Simulation summary

When a neutral O vacancy (site 2 of 4) in NiAsO2 (space group P1) (32-atom cell, from the pure elements) is calculated with HSE06 (remark: not the ground state; doubtful: the cell isn't fully relaxed), the E_f is 2.4 eV.
When a neutral C(Cl) center (site 1 of 3) in Sr6CSeCl6 (space group P4/mmm) (28-atom cell, from the pure elements) is calculated with r²SCAN, the E_f is 7.5 eV.
When a neutral Hf(i) center in HfPtGa6 (space group R-3m) (32-atom cell, from the pure elements) is calculated with PBEsol, the E_f is -0.1 eV.
When a neutral Ca(i) center in CaPdRhGe2 (space group I-4m2) (25-atom cell, from the pure elements) is calculated with optB88-vdW (remark: doubtful: it includes the strain energy of another functional's geometry), the E_f is 3.7 eV.